Task: estimate the PBE+D3(BJ) result for monoclinic Li₄MgPbO₄ (C2/m).
Answer: calculated E_gap 0.00 eV

Q: What does PET-OMat-S (machine-learned potential) give for hexagonal Ta₃Co₃Ge₂Si (P6̄)?
A: The elastic tensor component C44 is 117.3 GPa, the polycrystalline Poisson's ratio ν (Hill average) is 0.316, the longitudinal wave velocity of the polycrystalline aggregate is 5.197 km/s, the isotropic aggregate VS is 2.697 km/s and the θD from the mean sound velocity is 373.2 K.

Q: What does LDA+U give for SrCaSn2O6 (P4/mmm)?
A: The V/N is 12.8 Å³ per atom.

Task: estimate the r²SCAN+D3(BJ)-ATM result for spinel Y₂CdS₄ (Fd3̄m) (at a pressure of 1.5 GPa).
Answer: calculated minimum vertical band gap 1.546 eV

Task: estimate the WC result for tetragonal Ni₃Ag₃Sn₂ (P4̄m2).
Answer: enthalpy of formation 0.02 eV/atom

Q: What does DFT (PBEsol) give for NaLaO2 (R-3m)?
A: The calculated minimum vertical band gap is 4.356 eV.

Q: What does PET-MAD-S 1.6 (machine-learned potential) give for BaTiF6 (P2/m)?
A: The enthalpy of formation is -3.49 eV/atom.

Q: What does r2SCAN meta-GGA give for LaTaTe (P4/nmm) (at 4 GPa)?
A: The V/N is 28.1 Å³ per atom.

Q: What does r2SCAN meta-GGA give for YGa2N3 (P3m1) (remark: doubtful: the cell is unstable against strain in DFT)?
A: The elastic tensor component C11 is 237.4 GPa, the elastic tensor component C12 is 99.07 GPa, the elastic tensor component C13 is 84.29 GPa, the elastic tensor component C33 is 330.9 GPa and the elastic tensor component C44 is -31.40 GPa.

Task: estimate the DFT (PBE) result for hexagonal Ge₃Hf₃N₈ (P6̄) ((0001)-plane biaxial strain: -2%).
Answer: V/N 14.5 Å³ per atom

Q: What does DFT (PBEsol) give for orthorhombic Au₈S (Immm) (initial space group Imm2)?
A: The enthalpy of formation is 0.27 eV/atom.

Q: What does SevenNet-0 (machine-learned potential) give for Rb4AsF (R-3m)?
A: The V/N is 34.4 Å³ per atom.

Task: estimate the DFT (PBEsol) result for Heusler MnFe₂Al (under uniaxial strain of +2.4% in the [110] direction, other dimensions fixed) (remark: not the ground state; doubtful).
Answer: DOS near EF (about ±0.2 eV) 0.471 states/eV per atom and spin polarization near EF 82.89 %

Task: estimate the SevenNet-0 (machine-learned potential) result for monoclinic Bi₄AsO₄I (C2/m).
Answer: lowest zone-centre optic mode frequency (negative when imaginary) -61.52 cm^-1

Task: estimate the DFT (PBE) result for cubic Y₃PbC (Pm3̄m) (using the La₃PbC cell parameters).
Answer: DOS near EF (about ±0.2 eV) 0.596 states/eV per atom, GH 33.01 GPa, VRH-averaged elastic modulus E 72.66 GPa, elastic tensor component C11 71.83 GPa, elastic tensor component C12 9.56 GPa and elastic tensor component C44 34.32 GPa

Q: What does DFT (PBEsol) give for SrSnTi2O6 (P4/mmm) (at 8 GPa)?
A: The V/N is 11.4 Å³ per atom.